Calculations on the band of the symmetric Si-O stretch of OH bonded to Si (mixed with the Si-O stretch of OH bonded to Si; one mode per cell) on amorphous SiO2 slab bearing 4.1 OH per square nanometer of surface (in-plane cell area of 1.5 nm²) with DFT (PBEsol) (remark: one small patch, and a learned potential made the glass) yield a mean length of the stretching bonds of 1.633 Å.